DFT results

With PBE+rVV10L, we obtain for Zr2S3Te (P3m1) (+3% biaxial strain in the (0001) plane, other dimensions held) a near-Fermi-level density of states (DOS, window half-width ≈ 0.2 eV) of 0.447 states/eV per atom.

With GFN1-xTB (tight binding), we obtain for PbSi3C2Ge2 (Amm2) (at 10 GPa) a near-Fermi-level density of states (DOS, window half-width ≈ 0.2 eV) of 0.166 states/eV per atom.